According to r²SCAN, tetragonal Lu3Mg2AlTi2O12 in I41/acd has a shear modulus of 80 GPa and a Young's modulus of 207 GPa.